DFT results

GaP, substitutional Au impurity at the Ga site (Au<sub>Ga</sub>), charge -2, atom: P with 3 Ga at 2.31 Å and 1 Au at 2.39 Å, 2.4 Å from the defect; HSE06 ΔSCF on r2SCAN geometries (remark: such values missed their lab check, which had only other elements; one k-point can split like atoms by about 0.3 eV); P 2p BE shift vs. pristine crystal: -0.99 eV
zinc-blende InP (F-43m), Be on In's site next to P on In's site, charge -1, atom: P with 4 P at 2.29 to 2.85 Å, part of the defect; r2SCAN ΔSCF (remark: such values missed their lab check, which had only other elements; one k-point can split like atoms by about 0.3 eV); P 2p BE shift vs. pristine crystal: 1.35 eV; initial-state contribution to the P 2p core-level shift relative to the perfect crystal: 1.15 eV; final-state term of the P 2p CLS (referenced to the defect-free bulk): 0.20 eV